Simulation summary

chalcopyrite CdGeP2, O_{P} / r²SCAN with HSE06 band edges / (+/0) defect level above the top of the valence band 0.81 eV / (+/0) defect level below the bottom of the conduction band 0.85 eV / (0/−) defect level above the top of the valence band 0.86 eV / (0/−) defect level below the bottom of the conduction band 0.81 eV
Ca2NiO4 (space group I4/mmm) / DFT-r2SCAN / net magnetization 0.01 μB/atom
Mn2TiO6 (space group P-31m), (10-11) facet, O-terminated, with O and Mn beneath / r²SCAN+U / m_loc of the uppermost Mn sites 2.46 μ_B
Cu2HgSiSe4 (space group Pmn21), Cu vacancy, in the growth that favours it most / r²SCAN with HSE06 band edges / midgap formation energy 0.13 eV